{"compound": "bixbyite In2O3", "space_group": "Ia-3", "system": "vacancy–F complex (Va(In)–F(O)), on the In site with 6 O neighbours at a mean 2.19 Å, net spin 1 μB at charge +1 and 0 μB at charge 0", "method": "HSE06", "remark": "one charge is never the lowest (negative U); a lower electronic state was found; such barriers missed their lab check, and real ones can be far lower", "electron capture barrier E_b (classical, CCD, initial charge state q = +1) [eV]": 0.10, "non-radiative electron-capture barrier by Marcus theory, starting from charge state +1 [eV]": 0.09}
{"compound": "zinc-blende GaAs", "space_group": "F-43m", "system": "Rh interstitial, net spin 1 μB at charge 0 and 0 μB at charge -1", "method": "DD-r2SCAN", "remark": "one vibration describes it poorly; such barriers missed their lab check, and real ones can be far lower", "electron capture barrier E_b (classical, CCD, initial charge state q = 0) [eV]": 0.01, "non-radiative electron-capture barrier by Marcus theory, starting from charge state 0 [eV]": 0.00}
{"compound": "HfZrO4", "space_group": "Pc", "system": "interstitial N, net spin 0 μB at charge +5 and 1 μB at charge +4, in a metastable form at charge +5", "method": "HSE06", "remark": "a lower electronic state was found; one charge is never the lowest (negative U); an unsure charge correction; the carrier changes its orbital on the way; a lower structure may be missing; the host also self-traps holes; such barriers missed their lab check, and real ones can be far lower", "classical hole capture barrier at charge +4 from the configuration coordinate diagram [eV]": 0.33, "Marcus hole-capture barrier, q = +4 [eV]": 0.26}
{"compound": "cubic GaP", "system": "antisite Ga on the P sublattice, net spin 1 μB at charge -1 and 0 μB at charge -2", "method": "r²SCAN", "remark": "from an extrapolated curve; such barriers missed their lab check, and real ones can be far lower", "classical hole capture barrier at charge -2 from the configuration coordinate diagram [eV]": 0.96}
{"compound": "4H-SiC", "space_group": "P63mc", "system": "S on C's site next to interstitial N, on the hexagonal site of C, net spin 1 μB at charge 0 and 0 μB at charge -1, in a metastable form at charge -1", "method": "DD-r2SCAN", "remark": "one charge is never the lowest (negative U); such barriers missed their lab check, and real ones can be far lower", "electron capture barrier E_b (classical, CCD, initial charge state q = 0) [eV]": 0.01, "non-radiative electron-capture barrier by Marcus theory, starting from charge state 0 [eV]": 0.03}
{"compound": "monoclinic HfO2", "system": "W–Si complex (W(Hf)–Si(Hf)), net spin 1 μB at charge +1 and 2 μB at charge 0, in a metastable form at charge +1", "method": "HISS", "remark": "the host also self-traps holes; from an extrapolated curve; such barriers missed their lab check, and real ones can be far lower", "classical hole capture barrier at charge 0 from the configuration coordinate diagram [eV]": 2.33}
{"compound": "alpha-Ge", "system": "C–C complex (C(Ge)–C(Ge)), net spin 1 μB at charge -1 and 0 μB at charge -2", "method": "DD-r2SCAN", "remark": "the spin is unsure; the pair isn't bound at some charges; from an extrapolated curve; such barriers missed their lab check, and real ones can be far lower", "classical hole capture barrier at charge -2 from the configuration coordinate diagram [eV]": 0.84}
{"compound": "zinc-blende BAs", "system": "Ge substitutional on B, net spin 0 μB at charge +1 and 1 μB at charge 0", "method": "HISS", "remark": "such barriers missed their lab check, and real ones can be far lower", "electron capture barrier E_b (classical, CCD, initial charge state q = +1) [eV]": 0.00, "non-radiative electron-capture barrier by Marcus theory, starting from charge state +1 [eV]": 0.00}
{"compound": "cubic Y2O3", "space_group": "Ia-3", "system": "O interstitial, net spin 0 μB at charge 0 and 1 μB at charge -1, in a metastable form at charge 0", "method": "DD-r2SCAN", "remark": "a lower electronic state was found; one charge is never the lowest (negative U); one vibration describes it poorly; the host also self-traps holes; such barriers missed their lab check, and real ones can be far lower", "classical hole capture barrier at charge -1 from the configuration coordinate diagram [eV]": 0.05}
{"compound": "InGaZnO4", "space_group": "P2/m", "system": "Sn–N complex (Sn(In)–N(O)), with its cations ordered, on the In site with 6 O neighbours at a mean 2.19 Å and the O site with 1 Ga + 3 In neighbours at a mean 2.15 Å, net spin 1 μB at charge +3 and 2 μB at charge +2, in a metastable form at charge +2", "method": "HSE06", "remark": "it has rearranged away from the named sites; one charge is never the lowest (negative U); the pair isn't bound at some charges; one vibration describes it poorly; from an extrapolated curve; such barriers missed their lab check, and real ones can be far lower", "electron capture barrier E_b (classical, CCD, initial charge state q = +3) [eV]": 0.18, "non-radiative electron-capture barrier by Marcus theory, starting from charge state +3 [eV]": 0.16, "Marcus hole-capture barrier, q = +2 [eV]": 0.53}
{"compound": "wurtzite AlN", "space_group": "P63mc", "system": "Re on Al's site, net spin 0 μB at charge +4 and 1 μB at charge +3", "method": "r²SCAN", "remark": "an unsure charge correction; one charge would lose its carrier to a band; such barriers missed their lab check, and real ones can be far lower", "classical hole capture barrier at charge +3 from the configuration coordinate diagram [eV]": 0.36, "Marcus hole-capture barrier, q = +3 [eV]": 0.36}
{"compound": "monoclinic ZrO2", "space_group": "P21/c", "system": "interstitial O, net spin 1 μB at charge -1 and 0 μB at charge -2", "method": "r²SCAN", "remark": "one charge is never the lowest (negative U); such barriers missed their lab check, and real ones can be far lower", "electron capture barrier E_b (classical, CCD, initial charge state q = -1) [eV]": 0.18}
{"compound": "α-Al2O3", "space_group": "R-3c", "system": "Mo interstitial, net spin 2 μB at charge +4 and 3 μB at charge +3", "method": "DD-r2SCAN", "remark": "the same atoms are lower as another defect; an unsure charge correction; from an extrapolated curve; such barriers missed their lab check, and real ones can be far lower", "classical hole capture barrier at charge +3 from the configuration coordinate diagram [eV]": 0.24}
{"compound": "zinc-blende ZnS", "space_group": "F-43m", "system": "vacancy of Zn, net spin 1 μB at charge -1 and 0 μB at charge -2", "method": "HISS", "remark": "one charge is never the lowest (negative U); such barriers missed their lab check, and real ones can be far lower", "electron capture barrier E_b (classical, CCD, initial charge state q = -1) [eV]": 2.29, "Marcus hole-capture barrier, q = -2 [eV]": 0.20}
{"compound": "β-Si3N4", "space_group": "P63/m", "system": "O on N's site next to a vacancy of N, on the N site with 3 Si neighbours at a mean 1.73 Å and the N site with 3 Si neighbours at a mean 1.74 Å, net spin 0 μB at charge 0 and 1 μB at charge -1, in a metastable form at charge 0", "method": "HISS", "remark": "from an extrapolated curve; such barriers missed their lab check, and real ones can be far lower", "electron capture barrier E_b (classical, CCD, initial charge state q = 0) [eV]": 0.58}
{"compound": "MgO", "space_group": "Fm-3m", "system": "Cr substitutional on Mg, net spin 2 μB at charge +2 and 3 μB at charge +1", "method": "HSE06", "remark": "such barriers missed their lab check, and real ones can be far lower", "classical hole capture barrier at charge +1 from the configuration coordinate diagram [eV]": 0.08, "Marcus hole-capture barrier, q = +1 [eV]": 0.08}
{"compound": "α-quartz SiO2", "space_group": "P3221", "system": "P on Si's site next to interstitial O, net spin 1 μB at charge 0 and 0 μB at charge -1, in a metastable form at charge 0", "method": "r²SCAN", "remark": "one vibration describes it poorly; such barriers missed their lab check, and real ones can be far lower", "electron capture barrier E_b (classical, CCD, initial charge state q = 0) [eV]": 1.38}
{"compound": "cubic Sc2O3", "system": "vacant Sc site, on the Sc site with 6 O neighbours at a mean 2.12 Å, net spin 1 μB at charge -2 and 0 μB at charge -3", "method": "HSE06", "remark": "one charge is never the lowest (negative U); the carrier changes its orbital on the way; such barriers missed their lab check, and real ones can be far lower", "electron capture barrier E_b (classical, CCD, initial charge state q = -2) [eV]": 1.57, "non-radiative electron-capture barrier by Marcus theory, starting from charge state -2 [eV]": 1.95, "Marcus hole-capture barrier, q = -3 [eV]": 0.02}
{"compound": "monoclinic Ga2O3", "system": "vacancy–Mg complex (Va(Ga)–Mg(Ga)), on the Ga site with 4 O neighbours at a mean 1.84 Å and the Ga site with 4 O neighbours at a mean 1.84 Å, net spin 2 μB at charge +2 and 1 μB at charge +1", "method": "HISS", "remark": "the same atoms are lower as another defect; the host also self-traps holes; such barriers missed their lab check, and real ones can be far lower", "classical hole capture barrier at charge +1 from the configuration coordinate diagram [eV]": 0.01, "Marcus hole-capture barrier, q = +1 [eV]": 0.02}
{"compound": "Si-I", "system": "Si–Bi complex (Si(i)–Bi(Si)), net spin 0 μB at charge +1 and 1 μB at charge 0, in a metastable form at charge 0", "method": "HSE06", "remark": "from an extrapolated curve; such barriers missed their lab check, and real ones can be far lower", "electron capture barrier E_b (classical, CCD, initial charge state q = +1) [eV]": 0.06}
{"compound": "tetragonal SrTiO3", "space_group": "I4/mcm", "system": "vanadium substitutional on Ti, net spin 1 μB at charge 0 and 2 μB at charge -1", "method": "HISS", "remark": "the carrier changes its orbital on the way; depends on the cell's size; may include a distortion of the host itself; such barriers missed their lab check, and real ones can be far lower", "electron capture barrier E_b (classical, CCD, initial charge state q = 0) [eV]": 0.00, "non-radiative electron-capture barrier by Marcus theory, starting from charge state 0 [eV]": 0.00, "Marcus hole-capture barrier, q = -1 [eV]": 0.42}
{"compound": "wurtzite BeO", "space_group": "P63mc", "system": "B on Be's site, net spin 0 μB at charge -1 and 1 μB at charge -2", "method": "HSE06", "remark": "it has rearranged away from the named sites; one charge is never the lowest (negative U); such barriers missed their lab check, and real ones can be far lower", "electron capture barrier E_b (classical, CCD, initial charge state q = -1) [eV]": 0.69}
{"compound": "wurtzite ZnO", "system": "Ru substitutional on Zn, net spin 5 μB at charge +1 and 4 μB at charge 0", "method": "r²SCAN", "remark": "one charge would lose its carrier to a band; the carrier changes its orbital on the way; such barriers missed their lab check, and real ones can be far lower", "classical hole capture barrier at charge 0 from the configuration coordinate diagram [eV]": 0.14}
{"compound": "zinc-blende SiGe", "system": "vacancy–P complex (Va(Ge)–P(Si)), an ordered alloy, net spin 0 μB at charge -1 and 1 μB at charge -2", "method": "HISS", "remark": "the same atoms are lower as another defect; a lower electronic state was found; from an extrapolated curve; such barriers missed their lab check, and real ones can be far lower", "classical hole capture barrier at charge -2 from the configuration coordinate diagram [eV]": 1.07}